Computed values

Compound  Space group  Method  Remark  Conduction-band effective mass [m_0]
cubic TiZn6O8  Fm-3m, cubic  LDA  -  0.24
triclinic ZnCdSi2SbP3  P1, triclinic  LDA  -  0.30
W2MoS5Se  Cm  r2SCAN  doubtful  0.64
triclinic AuAsS2  P-1, triclinic  PBEsol  -  0.40